DFT results

When the (001) surface plane of Y<sub>2</sub>GaTe in Cmcm (slab thickness = 6.2 Å) is calculated with HSE06 hybrid DFT, the electron work function is 2.93 eV.

When the (11-20) surface plane of Sc<sub>4</sub>Ag<sub>2</sub>CuAl in R-3m (slab thickness = 7.1 Å) is calculated with r2SCAN meta-GGA, the electron work function is 3.76 eV.

We ran GGA-PBEsol on Na<sub>2</sub>SnI<sub>3</sub>Cl in Amm2 and found that its average electron effective mass is 0.58 m₀.

When ordered Ga<sub>0.8</sub>Al<sub>0.2</sub>P<sub>0.8</sub>As<sub>0.2</sub> in I-4m2 is calculated with mBEEF, the average electron effective mass is 0.37 m₀.

When SrTi<sub>4</sub>O<sub>8</sub> in R-3m is calculated with r2SCAN+SOC, the density of states within about 0.4 eV of the Fermi energy is 0.586 states/eV per atom.

When C substituting for N (next to 2 Nb and 4 Zr) in Zr2TiNb2N5 in I4mm (1 in 25) is calculated with r2SCAN meta-GGA, the density of states within about 0.4 eV of the Fermi energy is 0.392 states/eV per atom.

When the (10-10) surface of In in P63/m (10.1 Å film) is calculated with BLYP, the density of states within about 0.2 eV of the Fermi energy is 0.346 states/eV per atom.

We ran BEEF-vdW on a tungsten-on-titanium substitution in TiMo<sub>2</sub>Si<sub>2</sub>C<sub>5</sub> in R3m (1 in every 4 substituted) and found that its density of states within about 0.4 eV of the Fermi energy is 0.368 states/eV per atom.